{"compound": "InSb (110) surface, otherwise clean", "system": "reaction H* → H(g) (desorption of a radical) at a surface In atom, adjacent to a bare antimony site, in-plane cell area 1.80 nm²", "method": "HSE06-D3(BJ)//r2SCAN+rVV10", "remark": "not checked against measurements", "reaction energy for desorption [eV]": 1.43}